DFT results

| Formula | Space group | Method | Result |
|---|---|---|---|
| Ti₂Te | Pnnm | r²SCAN | ΔEf -0.52 eV atom⁻¹ |
| CaSc₃Pd₄ | R3̄m | r²SCAN | ρ × λ (worst axis) 12.5 ×10⁻¹⁶ Ω m² |